- a free-standing (101) film of 8 cation layers cut from polar orthorhombic (Pca21) HfO2, polar axis c, 1×2 cell, with 3 × (OH⁻ added on the positive face and H⁺ added on the negative face) per 73 Å² cell: one-shot HSE06 on r2SCAN+rVV10 orbitals and geometries (remark: not checked against measurements) energy of the parent bulk crystal relative to the bulk monoclinic (P21/c) phase 71.9 meV per cation
- a free-standing (101) film of 8 cation layers cut from polar orthorhombic (Pca21) ZrO2, polar axis c, 1×2 cell, with 1 × (F⁻ added on the positive face and O replaced by F on the negative face) per 74 Å² cell: r2SCAN+rVV10 (remark: not checked against measurements) energy of the parent bulk crystal relative to the bulk monoclinic (P21/c) phase 34.8 meV per cation, vacuum level difference between the polar faces (positive minus negative) -0.12 eV, ionisation energy minus that of the adsorbate-free film (taken from the bulk valence band edge, mean of both sides) 0.66 eV
- vacuum-separated Hf$_{0.5}$Zr$_{0.5}$O$_2$ (011) slab containing 8 cation planes and constructed from the non-centrosymmetric orthorhombic structure (space group Pca2_1), spontaneous polarization along c, Hf/Zr/Hf/Zr plane sequence, top and bottom surfaces each with 1 NH$_3$ added per 37 Å²: LDA on r2SCAN+rVV10 geometries (remark: not checked against measurements) energy of the parent bulk crystal relative to the bulk monoclinic (P21/c) phase 43.3 meV per cation